Calculated properties

formula & case & theory & remark & result \\
\hline
vacuum-separated Hf0.5Zr0.5O2 (100) slab containing 2 cation layers and constructed from the monoclinic structure (space group P21/c) & alternating Hf and Zr planes, bare surfaces & PBEsol on r2SCAN+rVV10 geometries & not checked against measurements & γ_surf (mean of both faces) 1.6 J/m2; excess energy over the monoclinic bulk crystal (space group P21/c) 1342.5 meV per cation; magnitude of the vacuum potential step across the slab 0.00 eV \\
freestanding (101)-oriented ZrO2 thin film 12 cation layers thick, cut from the ferroelectric orthorhombic Pca2_1 phase & polarization along the c axis, (1×2) surface cell, 1 O²⁻ added to the positive side and 1 removed from the negative side per 74 Å² & LDA on r2SCAN+rVV10 geometries & not checked against measurements & γ_surf (mean of both faces) 1.9 J/m2; excess energy over the monoclinic bulk crystal (space group P21/c) 399.8 meV per cation; ΔE_bulk of the parent phase relative to the m-phase (P21/c) 40.1 meV per cation; vacuum level on the side the polarization points toward minus that on the opposite side 0.51 eV \\
a free-standing (110) film of 5 cation layers cut from polar orthorhombic (Pmn21) HfO2 & indexed on a 3.4 × 5.1 × 3.8 Å cell, at +3% biaxial strain, bare & one-shot HSE06 on r2SCAN+rVV10 orbitals and geometries & not checked against measurements & γ_surf (mean of both faces, relative to the equally strained crystal) 1.4 J/m2; formation energy from unstrained monoclinic (P21/c) bulk 622.5 meV per cation; total energy of the uncleaved crystal at matching strain relative to that of undeformed monoclinic bulk (space group P21/c) 201.3 meV per cation \\